DFT results

| formula | theory | remark | reaction energy (each species adsorbed separately) [eV] |
|---|---|---|---|
| dissociation of adsorbed CH2CHC into adsorbed CHCHC and H on Ru(10-11) | optB88-vdW//rev-vdW-DF2 | not checked against measurements | -0.28 |